Computed values

r2SCAN meta-GGA gives orthorhombic Ba6MgAg5 (Cmmm) a Re(ε) at 633 nm of 3.2 and an imaginary part of the relative permittivity at 633 nm of 5.2.
r2SCAN meta-GGA gives orthorhombic LaY6Ni3 (Cmc2_1) a mean atomic volume of 26 Å^3/atom.
r2SCAN meta-GGA gives orthorhombic La6N3S4Br (Pnma) a La 5d electron count per atom (filled states) of 1.7, a barycentre of the filled part of the La 5d band referenced to the valence band edge E_v of -2.48 eV, a La 4f electron count per atom (filled states) of 0.2, a barycentre of the filled part of the La 4f band referenced to the valence band edge E_v of -1.18 eV, a N 2p electron count per atom (filled states) of 3.9 and a barycentre of the filled part of the N 2p band referenced to the valence band edge E_v of -0.98 eV.
r2SCAN meta-GGA gives Mg2Rh2P (P4/mbm) a volume-specific absorption cross-section σ_abs/V of a small sphere in H₂O (400–700 nm) of 17 μm²/μm³ and a volume-specific absorption cross-section σ_abs/V of a small sphere in H₂O (700–1350 nm) of 8.1 μm²/μm³.
r2SCAN meta-GGA predicts that monoclinic Ti6Rh5Zn (C2/m) has a mean atomic volume of 15 Å^3/atom.
r2SCAN meta-GGA predicts that HoRuGa3 (Pm-3m) has a reflectivity at 450 nm of 50 %, a reflectivity at 550 nm of 54 %, a reflectivity at 633 nm of 56 % and a reflectivity at 650 nm of 57 %.
r²SCAN+rVV10 predicts that monoclinic ordered K1.5Li0.5HfTe3 (C2/m) has a mean atomic volume of 32 Å^3/atom.
r²SCAN+U shifted to the HSE06 gap predicts that orthorhombic CaCrF5 (Immm) has a long-wavelength limit of the optical refractive index n_∞ of 1.46, an ion-clamped dielectric constant of 2.12, a refractive index at 589 nm of 1.47, a long-wavelength refractive-index anisotropy of 0.031, a birefringence at 589 nm of 0.032 and an Abbe number (ν_d) of 73.
r²SCAN+rVV10 predicts that the 119Sn Mössbauer spectrum of InSnBr3 (R-3) has a chemical isomer shift of tin relative to SnO2 or CaSnO3 of 3.82 mm/s, a quadrupole splitting ΔE_Q of Sn of 0.83 mm/s, a main component V_zz of the EFG tensor at Sn of -10.0 ×10²¹ V/m² and an asymmetry parameter of the electric field gradient at Sn of 0.00.
r2SCAN meta-GGA gives Sr2Pt2Au (Immm) a ΔE_f of -0.9 eV atom⁻¹.
HSE06 hybrid DFT gives orthorhombic Bi3AuO7 (C222_1) a theoretical smallest direct band-gap energy E_g,dir of 0.05 eV, a theoretical band gap with SOC of 0.10 eV and a theoretical lowest direct bandgap including spin-orbit interaction of 0.10 eV.
r2SCAN meta-GGA predicts that orthorhombic Hf2Co2Ni (Immm) has a magnitude of the Co spin magnetic moment with spin-orbit coupling of 0.72 Bohr magnetons and a magnitude of the Ni spin magnetic moment with spin-orbit coupling of 0.23 Bohr magnetons.
r2SCAN meta-GGA predicts that rhombohedral Sc4IrPd2Ag (R-3m) has a Re(ε) at 633 nm of -3.5 and an imaginary part of the relative permittivity at 633 nm of 9.7.
r²SCAN+rVV10 gives Sb3Te (Pmm2) a mean Sb Bader volume of 29.7 Å3 and a mean Te Bader volume of 32.3 Å3.
r2SCAN meta-GGA predicts that orthorhombic DyCoSi (Pnma) has an average net Bader charge per Dy atom of 1.44 e, an average net Bader charge per Co atom of -0.66 e and an average net Bader charge per Si atom of -0.78 e.
r2SCAN meta-GGA predicts that monoclinic AgZnGa5 (C2/c) has a mean atomic volume of 18 Å^3/atom.